CsInBr3 (R-3), neutral Cs monovacancy, pure-element reservoirs, 30-atom supercell by hybrid DFT (HSE06) (remark: doubtful: it includes the strain energy of another functional's geometry) → defect formation energy 4.0 eV
GaAlNP (Cm), neutral Ga monovacancy (next to 2 N), pure-element reservoirs, 36-atom supercell by DFT-LDA (remark: doubtful: it includes the strain energy of another functional's geometry) → defect formation energy 3.2 eV
Hg3Te2Se (Pm) by PET-OMat-S+D3(BJ) (machine-learned potential) → volume 33 Å³/atom
NaSc2BiO6 (R3), neutral O monovacancy (4-fold site), pure-element reservoirs, 40-atom supercell by SevenNet-0 (machine-learned potential) → defect formation energy 1.6 eV
NbPdSi(010) slab (Pnma), slab thickness = 9.4 Å by HSE12s → density of states within about 0.2 eV of the Fermi level 0.565 states/eV per atom
Mg7BeC16 (Immm), far pair by DFT (PBEsol) → interaction energy of the pair (negative for attraction) 1.457 eV
tetragonal YC2 (I4/mmm), B substituting for C, 1 in 16 by optB88-vdW → density of states within about 0.4 eV of the Fermi level 0.261 states/eV per atom
NaBa4CuC2O10 (I-42m), neutral C monovacancy, pure-element reservoirs, 36-atom supercell by rev-vdW-DF2 (remark: doubtful: it includes the strain energy of another functional's geometry) → defect formation energy 6.5 eV
HfMoN2(100) slab (Pnma), slab thickness = 5.4 Å by DFT (PBEsol) → density of states within about 0.2 eV of the Fermi level 0.485 states/eV per atom
Ti2CrGa2 (P4/mbm) by DFT (PBEsol) → volume 15 Å³/atom
Hf6ZrN7 (C2/m), S substituting for N (site 3 of 4), 1 in 21 by DFT (r2SCAN) → lattice constant a 5.591 Å, lattice constant b 3.228 Å, lattice constant c 18.60 Å, mean distance from the doped site to its 6 nearest neighbours 2.498 Å, change in volume per atom 2.311 %
CdSn4Te5(100) slab (I4/m), slab thickness = 9.8 Å by hybrid DFT (HSE06) → computed smallest direct gap 0.964 eV
Sc3SiTe2(010) slab (C2/m), slab thickness = 6.0 Å by SG4 (remark: doubtful: it includes the strain energy of another functional's geometry) → surface energy 1.5 J/m2
Cu3N (Pm-3m), vanadium at the Cu position, 1/24 substitution by optB86b-vdW (remark: doubtful: it includes the strain energy of another functional's geometry) → substitution energy 0.4 eV
MnAl12 (Im-3), Cd at the Al position, 1/24 substitution by r²SCAN+SOC → substitution energy 0.8 eV
InGaAsSb (P3m1) by DFT (PBEsol) → elastic constant C44 21.75 GPa, Poisson's ratio (Hill average) 0.280, longitudinal speed of sound in a polycrystal 4.014 km/s, transverse speed of sound in a polycrystal 2.217 km/s, elastic Debye temperature 241.1 K